DFT results

crystal  symmetry  method  result
monoclinic Al2GeSiO7  Cm  PBEsol  unit cell dimension a 6.352 Å; unit cell dimension b 7.838 Å; lattice parameter c 4.925 Å; calculated density 3.833 g cm⁻³; average distance from each atom to its closest neighbor 1.705 Å; cell angle beta (conventional cell) 109.6 degrees
Ta4NiSi  P4/mcc  PBE  unit cell dimension a 6.240 Å; lattice parameter c 4.932 Å
rhombohedral Li4BiFe3O8  R-3m  PBE+U  unit cell dimension a 6.270 Å; lattice parameter c 14.85 Å
rhombohedral InGaScAlO6  R3  PBEsol  unit cell dimension a 5.130 Å; lattice parameter c 13.97 Å; calculated density 5.516 g cm⁻³; average distance from each atom to its closest neighbor 1.952 Å